Compound, System, Method, Remark, Cd–C bond-stretching force constant (4 nearest C neighbours) [eV/Å²]
3C-SiC, "cadmium dopant on a silicon site (Cd_Si), q = +1, 3 unpaired spins", PBEsol, "from a small supercell, whose images affect the defect strongly; sensitive to a small gap between the defect's levels", 6.9